{"compound": "LiLu2NbO6", "space_group": "#14", "method": "PBEsol", "remark": "without LO-TO splitting", "highest zone-center phonon frequency [cm-1]": 722}
{"compound": "Mn2CP2O2", "space_group": "#12", "method": "rev-vdW-DF2", "density of states within about 0.4 eV of the Fermi level [states/eV per atom]": 0.429, "largest spin moment on one atom [μB]": 3.246}
{"compound": "TaMnPd6", "space_group": "#123", "method": "PBEsol+DMFT", "largest lasting moment of a d shell in the paramagnet [μB]": 4.120, "largest instantaneous moment of a d shell [μB]": 4.190}
{"compound": "defect chalcopyrite HgGa2Se4", "space_group": "I-4", "system": "+3% uniaxial strain along [001], other dimensions held", "method": "LDA", "hole mass (harmonic mean over directions) [m_e]": 0.225}
{"compound": "CsCd4Bi3", "space_group": "#123", "system": "under uniaxial strain of +1.2% in the [110] direction", "method": "PBEsol", "volume [Å³/atom]": 32.6}
{"compound": "ordered Al0.25In0.75Se", "space_group": "#8", "system": "P1 chemical order, 0% hetero-pairs", "method": "r2SCAN+D3(BJ)", "volume [Å³/atom]": 28.5}
{"compound": "CoCrH6", "space_group": "#148", "method": "HSE03", "onset of strong absorption (10 per μm) [eV]": 1.558, "reflectance at 589 nm [%]": 37.10, "refractive index at 589 nm": 3.696, "extinction coefficient at 589 nm": 1.205, "refractive index at 193 nm": 2.015, "extinction coefficient at 193 nm": 1.546}
{"compound": "TlNiAlF6", "space_group": "#149", "system": "under biaxial strain of +1.2% in the (0001) plane", "method": "r2SCAN", "largest spin moment on one atom [μB]": 1.761, "energy relative to the unstrained cell [meV/atom]": 1.223, "mean in-plane stress, positive in tension [GPa]": 1.317}